## CsMg4P3 [P4/mmm]
an optimally tuned hybrid (PBE-based) results
tuned short-range Hartree–Fock exchange fraction: 27.2 %
second central moment of the Wannier function used in the tuning procedure: 3.18 Å²

## BaSr2Ag3P3 [P6_322]
DFT-r2SCAN results
volume per atom: 24 Å³/atom

## HgTe (mercury(II) telluride) [Pnma]
r²SCAN+rVV10 results
O2 uptake by weight in the first reaction step: 9.7 %

## YFeO3 [P63/mmc]
DFT-PBE results
total magnetic moment per atom: 0.0 μB per atom

## OsSbSe [P21/c]
DFT-HSE06 results
calculated band gap E_g: 1.8 eV

## TaW6Os2Ga [R3m]
DFT-r2SCAN results
volume per atom: 16 Å³/atom

## CoFe2GeO6 [R3]
r²SCAN+U results
ρ: 5.66 g/cm³
signed distance to the hull of all other phases (positive above): 42 meV/atom

## CaAlSiH [P3m1]
DFT-PBE results
volume per atom: 17 Å³/atom